First-principles data

amorphous mixed oxide of indium, gallium and zinc in the atomic proportions 3:1:1, In atom (bonded to 6 O; 3.64 Å from the defect) at an O vacancy (charge +2; the missing O was bonded to 3 In and 1 Zn; nearest metals In at 2.5 Å, In at 2.6 Å, Zn at 2.7 Å, In at 2.9 Å and In at 3.4 Å); r2SCAN (remark: not checked against measurements; a learned potential made the glass; without the cell's charged background, about 0.2 eV higher per unit of positive charge; with the core hole its sign may differ); initial-state indium 1s core-electron binding energy minus its mean value in the film without defects: 0.11 eV; initial-state ΔBE(In 1s) vs. the same atom without the defect: 0.32 eV
amorphous In-Ga-Zn oxide (In:Ga:Zn = 2:1:1), 18 Ga atoms, defect-free, quenched sample 8; r2SCAN (remark: such values missed their lab check; a learned potential made the glass); mean absolute C_Q(⁷¹Ga) (all sites): 17.5 MHz; ⁷¹Ga QCC C_Q (mean magnitude over the 11 atoms with oxygen coordination number 4): 18.4 MHz; ⁷¹Ga QCC C_Q (mean magnitude over the 7 atoms with oxygen coordination number 5): 16.2 MHz
zinc monoxide, N_O-V_Zn pair, total magnetic moment 0 μB for q = +3 and 1 μB for q = +2, metastable configuration at q = +2; r2SCAN (remark: it has rearranged away from the named sites; the same atoms are lower as another defect; one charge is never the lowest (negative U); such values missed their lab check); reorganisation energy λ for q = +3, starting at the q = +2 equilibrium geometry: 1.04 eV; Huang–Rhys factor for lattice relaxation after the charge-state change +2 → +3, evaluated in charge state +3: 35; ħΩ (charge +3, +3/+2 configuration coordinate): 26 meV; ħΩ (charge +2, +3/+2 configuration coordinate): 29 meV
HfS₂:N (space group P-3m1) with N substituting 1.04% of S, [N_S] = 3.1×10²⁰ cm⁻³, bulk layered compound, periodic impurities in the neutral charge state, lattice vectors from r2SCAN+rVV10 before doping, SOC off; r2SCAN on r2SCAN+rVV10 geometries (remark: not checked against measurements); E(lowest split CBM level, doped) − E_CBM(undoped): -0.035 eV; spectral weight of the lowest level formed by splitting of the conduction band edge Ec: 78 %; dopant-induced shift of the second-lowest CBM sublevel: 0.324 eV; unfolding weight of the second CBM sublevel in order of increasing energy: 12 %
amorphous mixed oxide of indium, gallium and zinc in the atomic proportions 1:3:6, Zn atom (bonded to 4 O; 2.65 Å from the defect) at interstitial H (charge +1; as a hydroxyl; nearest metals Zn at 2.3 Å, Zn at 2.4 Å, Ga at 2.5 Å, Zn at 2.6 Å and Ga at 2.7 Å); HSE06 on r2SCAN geometries (remark: such values missed their lab check; a learned potential made the glass); ⁶⁷Zn NMR quadrupolar coupling parameter C_Q: 28.6 MHz
hydroxylated m-ZrO₂(-111) at a bridging OH coverage of 4.5 nm⁻², O atom (bonded to H and P; donating an H bond to O; one of 2 alike) of intact adsorbed BuPO3H2, coverage 0.75 × 10¹⁴ cm⁻²; r2SCAN+rVV10 (remark: at best metastable, as a reacted form is lower); d(O–H): 1.04 Å; d(O–P): 1.56 Å; hydrogen-bond distance from the donated H to the O acceptor: 1.51 Å; height z (z = 0 at the top heavy atom of the adsorbate-free surface): 2.0 Å
hydroxylated anatase TiO2(001), with 4.7 terminal OH per nm², surface Ti atom (bonded to 6 O; 1.5 Å below the adsorbate-free surface's top heavy atom) beside intact adsorbed Si(nPr)Cl3, coverage 0.78 per nm²; r2SCAN ΔSCF on r2SCAN+rVV10 geometries (remark: its lab check passed, but had no case like this; the real surface's full reconstruction is left out; its calibration, in a metal, may not carry over; less sure, as electrons probably drifted into a level that the hole pulls down; less sure for a transition metal in a compound); Ti 2p3/2 binding energy (referenced to the vacuum level of the adsorbate-free surface, calibrated to one measured line): 463.33 eV
Cl in-diffusion at the Al-terminated (110) surface of γ-TiAl, indices of the four-atom cell, 1.5 Cl atoms/nm², from its most stable site up to 2.15 Å deep to that 2.15 to 5 Å deep; RPBE on rescaled rev-vdW-DF2 geometries (remark: not checked against measurements; metastable, as a structure with a displaced host atom lies lower; a lower minimum on the outer side makes the barrier from there higher; the saddle leads to a state with a displaced host atom); overall classical barrier height (ZPE excluded): 1.88 eV
saddle point for H migration into the Al-terminated (100) surface of NiAl, between the most stable adsorbed and absorbed (≤ 2.15 Å deep) states of H, at 1.5 atoms/nm²; rev-vdW-DF2; maximum displacement of the host atoms: 0.26 Å; host-lattice distortion energy E_dist: 0.37 eV
aqueous conversion of [TaO(C6H8N3O2)(OH)2] (distorted octahedral, singlet, ligand bound by 1 amine N, 1 carboxyl O and 1 ring N, protonated at ring N) to [TaO(C6H9N3O2)(OH)3] (octahedral, singlet, ligand bound by 1 amine N and 1 carboxyl O, protonated at ring N ×2), balanced by liquid water; ligand, in any protonation state: L-histidinate; PBE0-D3(BJ)/SMD//B3LYP-D4 with no outer waters (remark: not checked against measurements); standard Gibbs energy change (ΔG°, 25 °C): 26.8 kJ/mol
molybdenum (Im-3m), cleavage fracture on a (100) plane decorated with Bi_Mo substitutional defects, Bi areal density 2.52 nm⁻², i.e. 1 per 4 in-plane primitive cells, uncharged cell, interlayer spacing 1.58 Å at the cut; RPBE on rescaled r2SCAN geometries (remark: the same calculation in r2SCAN missed its lab check; may be of another magnetic state); change in relaxed ideal work of fracture per Bi atom (energy at the new surface minus that in the bulk, negative if embrittling): -4.35 eV; relative change in relaxed W_sep vs. the pure crystal: -29.0 %
InGaZnO₄ glass, reaction Zn-O + NH3 → Zn-NH2 + H-O of one molecule with one Zn-O bond, at one 1.95 Å bond picked for a low transition state and for a low product, with the attacked Zn bonded to 4 O, and the leaving O to 2 Zn, 1 Ga and 1 In at angles of 90°, 104° and 157° to the bond; rev-vdW-DF2 on r2SCAN+rVV10 geometries (remark: the same calculation in r2SCAN+rVV10 missed its lab check on reaction energies; a learned potential made the glass; other bonds change too; the search is unsure in glasses with a metal; the attacked bond doesn't fully break); ΔrE relative to the infinitely separated molecule and glass, negative if exoergic: -0.20 eV
(111)-oriented copper with 6.1 × 10¹⁴ hydrogen atoms/cm² added to its bare surface, recoil ejection of Cu from the surface, θ = 0° kick along the outward normal to Cu, anchored by 9 Cu-Cu and 2 Cu-H bonds, 0.94 Å below the highest atom, 0.66 nm² cell, 0 K; PBEsol on r2SCAN geometries (remark: the same calculation in r2SCAN missed its lab check on differences between elements' cohesive energies); unrelaxed removal energy of neutral Cu (all atoms fixed): 5.33 eV
gaseous Hf(NH2)3(NMe2), name: triamido(dimethylamido)hafnium; CCSD(T)//ωB97X-D3(BJ) (remark: not checked against measurements); vertical ionization energy: 8.13 eV; adiabatic ionization energy: 7.31 eV
gaseous SrBr2, name: strontium dibromide; G0W0@ωB97X-D3(BJ)//ωB97X-D3(BJ) (remark: not checked against measurements); negative of the energy of occupied level 2 relative to vacuum, counted from the highest, degenerate levels grouped: 10.2 eV; negative of the energy of occupied level 3 relative to vacuum, counted from the highest, degenerate levels grouped: 11.1 eV; negative of the energy of occupied level 4 relative to vacuum, counted from the highest, degenerate levels grouped: 22.3 eV
diamond cubic Si (Fd-3m), In on Si's site next to Pt on Si's site, charge 0, spin 1/2, about Cs symmetry, nucleus: Pt with 3 Si at 2.32 to 2.34 Å and 1 In at 2.63 Å, part of the defect, 2.34 Å from the atom with the most spin; HSE06 (remark: transition-metal guests' couplings missed their lab check; much of the isotropic part may be the PAW potential's error; the orbital term is left out, and may be large); average of the three principal values of the ¹⁹⁵Pt hyperfine tensor: -303 MHz
hafnium zirconate (Pc), V_O-Hᵢ pair, O site, 2 Hf + 1 Zr neighbours at a mean 2.11 Å, net moment 0 μB at charge +3 and 1 μB at charge +2; HSE06 (remark: one charge is never the lowest (negative U); the pair isn't bound at some charges; such values missed their lab check); reorganisation energy λ for q = +3, starting at the q = +2 equilibrium geometry: 1.19 eV; Huang–Rhys factor for lattice relaxation after the charge-state change +2 → +3, evaluated in charge state +3: 40; ħΩ (charge +3, +3/+2 configuration coordinate): 25 meV; reorganisation energy λ for q = +2, starting at the q = +3 equilibrium geometry: 1.17 eV; Huang–Rhys factor for lattice relaxation after the charge-state change +3 → +2, evaluated in charge state +2: 39; ħΩ (charge +2, +3/+2 configuration coordinate): 25 meV
MgCl₂(10-14) slab, ligand transfer Cl* + Htfac → tfac* + HCl (tfac = trifluoroacetylacetonate), which hands tfac to a top Mg atom (originally bonded to 5 Cl), A = 1.56 nm² per surface cell; r2SCAN+rVV10 (remark: the saddle may be that of another motion); zero-point correction to the activation barrier from the adsorbed state: -0.13 eV; zero-point vibrational energy correction to the TS energy, with separated reactants as the zero of energy: -0.11 eV
CaF2 (Fm-3m), In migration by the interstitial mechanism, path: the lowest for long-range travel, charge +1; HSE06 (remark: depends on the cell's size; a rival form or path lies close; not checked against measurements); lowest eigenvalue of the saddle-point elastic dipole tensor relative to the orientation-averaged ground state (positive for lattice expansion): -6.1 eV; middle principal value of the elastic dipole difference between the transition state and the orientational average of the ground state, positive for expansion: -2.9 eV; largest principal value of the saddle-point elastic dipole tensor relative to the orientationally averaged ground-state dipole tensor (positive for lattice expansion): 9.6 eV
(110)-stacked superlattice of perovskite-structured SrTiO₃ and CaTiO₃, repeated bilayers of 2 and 2 cation planes, free of stress, P-1 symmetry, pseudocubic axes chosen so that a ≤ b; PBEsol on r2SCAN+rVV10 geometries (remark: not checked against measurements); site-averaged aa component of the Sr Born effective charge tensor: 2.48 e; average Z*bb(Sr): 2.52 e; Born effective charge along c averaged over all Sr ions: 2.54 e; site-averaged aa component of the Ca Born effective charge tensor: 2.46 e; average Z*bb(Ca): 2.49 e; Born effective charge along c averaged over all Ca ions: 2.49 e
(Mg, W):HfO₂, antipolar orthorhombic Pbca, Mg/(all cations) = 6.25%, W/(all cations) = 6.25%, zero pressure, one Hf₂₈Mg₂W₂O₆₄ SQS; LDA (remark: not checked against measurements); smallest pseudocubic lattice constant: 4.930 Å; intermediate axis length of the pseudocubic unit cell: 4.990 Å; longest pseudocubic lattice constant: 5.158 Å
aqueous [Sc(C6H4O2)(OH)(H2O)3], distorted octahedral, singlet, ligand bound by 2 phenolic O; ligand, in any protonation state: catecholate; ωB97M-V/SMD//B3LYP-D4 with no outer waters; E(HOMO): -7.400 eV; LUMO level (possibly a diffuse orbital): 0.553 eV; Gibbs energy of solvation in a continuum solvent: -218.5 kJ/mol; electric dipole moment: 16.11 D
Ir(100) with adsorbed CHCCHCHCCH₂C; rev-vdW-DF2; net QTAIM charge on the adsorbate: -0.79 e; ΔΦ (after minus before adsorption) at one adsorbate per 1.19 nm²: -0.95 eV; wavenumber of the stiffest harmonic adsorbate mode: 3022 cm⁻¹
a-InZnO (In:Zn = 1:1), In atom (bonded to 5 O at 2.05 to 2.27 Å), pristine, quenched model 6; r2SCAN (remark: such values missed their lab check, which had only other elements; a learned potential made the glass); quadrupole coupling constant C_Q of ¹¹⁵In: -301 MHz; ηQ: 0.70